Calculated properties

GdKSe2 (space group R-3m), with the lattice vectors of GdTlSe2
functional: PBEsol
C44: 25.14 GPa
maximum atom-resolved spin moment: 6.776 μB
Poisson's ratio (Hill): 0.250
longitudinal sound speed in the polycrystalline material: 3.748 km s⁻¹
v_t (polycrystal): 2.164 km s⁻¹
Debye temperature derived from elastic moduli: 234.7 K

C16H11ClO (space group P1), ε_biax = +0.5% in the (001) plane
functional: CAM-B3LYP
calculated lowest direct band-gap energy E_dir: 5.791 eV

CaNiSi2 (space group Cmcm)
functional: HSE06
mean atomic volume: 16.6 Å³/atom

Zr3Bi2P (space group Cmcm)
functional: r2SCAN+SOC
remark: doubtful: it includes the strain energy of another functional's geometry
enthalpy of formation: -0.73 eV/atom

Sb4S3Te3 (space group Cm)
functional: rev-vdW-DF2
unit cell dimension a: 19.53 Å
cell length b: 4.105 Å
unit cell dimension c: 7.130 Å
ρ: 5.658 g cm⁻³
mean NN distance: 2.824 Å
conventional-cell β: 97.37 deg

BiTlF6 (space group Fm-3m), uniaxial strain ε = -1.2% along [001]
functional: PBEsol
calculated E_g: 1.91 eV

CdZnTe2 (space group P3m1)
functional: HSE06
mean atomic volume: 32.1 Å³/atom

Au4Al4TeSe7 (space group Pm)
functional: r2SCAN
direction-averaged hole mass m_h (harmonic mean): 0.444 m0

Pt2Ge3 (space group P-3m1)
functional: r2SCAN
enthalpy of formation: -0.19 eV/atom

Ta2Re2S5Te3 (space group P3m1)
functional: rev-vdW-DF2
average DOS within approximately ±0.4 eV of the Fermi level: 0.706 states/eV per atom

TiZrCN (space group P4mm)
functional: OFR2
average DOS within approximately ±0.2 eV of the Fermi level: 0.255 states/eV per atom

Pb2Zn5S5Se2 (space group R3m)
functional: PBEsol
enthalpy of formation: -0.58 eV/atom

Au5Al (space group P4/mmm)
functional: HSE06
remark: doubtful: it relaxed to a cell whose proportions differ from the given one's by over 8%
mean atomic volume: 17.1 Å³/atom

PbCdSTe (space group R3m), 0.5 GPa
functional: M06-2X
calculated E_g: 3.14 eV

Ge6Si5C3 (space group Cm), uniaxial strain ε = -1% along [001]
functional: r2SCAN
mean atomic volume: 16.6 Å³/atom

Ca2Cu3Ga (space group R-3m)
functional: HSE06
average DOS within approximately ±0.2 eV of the Fermi level: 0.492 states/eV per atom

TaNbN2 (space group P-3m1)
functional: WC
enthalpy of formation: -1.38 eV/atom

Hf2Ti2SSe7 (space group P3m1)
functional: rev-vdW-DF2
unit cell dimension a: 3.622 Å
unit cell dimension c: 24.15 Å
ρ: 6.279 g cm⁻³
mean NN distance: 2.591 Å

Sc2AsSb (space group Fd-3m)
functional: r2SCAN
ρ: 5.184 g cm⁻³
mean NN distance: 2.805 Å
unit cell dimension a: 11.37 Å

WSeTe (space group Cm)
functional: r2SCAN+D3(BJ)
ρ: 9.161 g cm⁻³
mean NN distance: 2.615 Å

TaMoO5 (space group Pmma)
functional: PET-MAD-S 1.6 (machine-learned potential)
remark: without LO-TO splitting
highest optical phonon frequency at Γ: 819 cm-1

LiBiOSe (space group P4/nmm)
functional: HSE06
enthalpy of formation: -1.10 eV/atom

Fe2Pd2Ni5 (space group C2/m), ε_biax = +1.5% in the (010) plane
functional: r2SCAN
calculated E_g: 0.00 eV

Ga2P2Se3Te3 (space group P2/m)
functional: r2SCAN+D3(BJ)
ρ: 5.793 g cm⁻³
mean NN distance: 2.619 Å
unit cell dimension a: 6.552 Å
cell length b: 3.837 Å
unit cell dimension c: 9.639 Å
conventional-cell β: 103.7 deg

LiVPtZn (space group F-43m)
functional: LAK
enthalpy of formation: -0.45 eV/atom

HgCu2SbS4 (space group I-42m)
functional: PET-MAD-S 1.6 (machine-learned potential)
enthalpy of formation: -0.24 eV/atom

CoPd (space group R-3m), 3 GPa
functional: PBEsol+DMFT
max. long-lived d moment (PM state): 1.844 μB
largest instantaneous d-shell magnetic moment: 1.949 μB

MnTiF6 (space group Fm-3m), -1.5% biaxial strain in the (111) plane, other dimensions held
functional: PBEsol
mean NN distance: 1.889 Å
shortest center-to-vertex distance in the Mn coordination polyhedron: 2.046 Å
distance from Mn to its farthest first-shell neighbor: 2.046 Å

cubic double perovskite Ba2ZnWO6
functional: PBE0@PBE
calculated E_g: 5.51 eV

C12H4N4S3 (space group Pna2_1), 4.5 GPa
functional: MACE-MPA-0+D3(BJ) (machine-learned potential)
lowest q = 0 optical phonon frequency ν_opt (minus sign if imaginary): 27.64 cm-1

Sc8ZrP6 (space group R-3), at 1.5 GPa
functional: r2SCAN+D3(BJ)-ATM
calculated E_g: 0.00 eV

PbFBr, two-dimensional crystal
functional: HSE06
calculated lowest direct band-gap energy E_dir: 4.553 eV
mean in-plane stiffness (2D Young's modulus): 48.50 N/m